According to HSE06, a slab model of the (010) surface of Au$_4$HfSc (about 9 Å thick ({100} on the underlying tetragonal axes), with Hg for the outermost Au) has a calculated band gap of 0.0 eV. At the r2SCAN level, Cs substituting for Ba (14-fold site) in Ba5P4 in Cmce (1 in 20) shows a ΔE$_{sub}$ of 1.8 eV. At the ωB97X level, LiCsTeCl$_6$ in P312, no. 149 shows a mean atomic volume of 33 A^3/atom. At the r2SCAN0 level, Al$_4$Bi$_2$O$_9$ in Pbam, no. 55 shows a calculated widest band gap in the vicinity of the Fermi level of 5.108 eV and a calculated HOMO-LUMO energy gap ΔE$_{HL}$ of 5.108 eV. At the BLYP level, a (11$\bar{2}$0)-oriented ZnCd$_2$MgS$_4$ surface in R3m, no. 160 (10.0 Å film) shows a CBM depth below vacuum of 3.8 eV. At the r2SCAN level, a (101)-oriented InY$_8$Se$_4$ surface in I4/m, no. 87 (3.8 Å film) shows a DOS near E$_F$ (about ±0.2 eV) of 0.979 states/eV per atom. According to r2SCAN+SOC, WZrBaN$_4$ in P2$_1$/m, no. 11 has a mean atomic volume of 17 A^3/atom. According to r2SCAN, the (110) surface of Rb3As2 in C2/c (18.9 Å film) has a DOS near E$_F$ (about ±0.2 eV) of 0.989 states/eV per atom. At the HSE06 level, the (100) surface of MnNi4Ge in C2/m (3.7 Å film) (remark: doubtful) shows a DOS near E$_F$ (about ±0.2 eV) of 0.269 states/eV per atom. According to r2SCAN, ZrHfSi$_2$Bi$_2$ in P4mm, no. 99 has a DOS near E$_F$ (about ±0.4 eV) of 0.372 states/eV per atom. At the PET-OMat-S (machine-learned potential) level, Ni$_3$Pt$_5$Co$_2$ in C2/m, no. 12 shows a mean atomic volume of 13 A^3/atom. At the HSE06 level, a (001)-oriented Rb$_4$CsBr$_5$ surface in I4/mmm, no. 139 (17.3 Å film) shows a mean nearest-neighbour distance of 3.459 angstrom, a slab thickness d between the centres of the outermost atoms of 14.13 angstrom and a shortest interatomic distance of 3.412 angstrom. According to r2SCAN+SOC, a (10$\bar{1}$0)-oriented β-strontium carbodiimide surface (6.8 Å film) (remark: doubtful: it includes the strain energy of another functional's geometry) has a surface energy per unit area of 0.9 J/m2. According to PBEsol, SnSr$_2$S$_3$ in C2/c, no. 15 has a formation enthalpy of -1.6 eV atom⁻¹. At the HSE06 level, Fe4CoPd2Ni in I4/mmm shows a calculated band gap of 0.0 eV. According to HISS, a (100)-oriented YLa$_2$Mg surface in I$\bar{4}$m2, no. 119 (12.3 Å film) has a WF of 2.9 eV.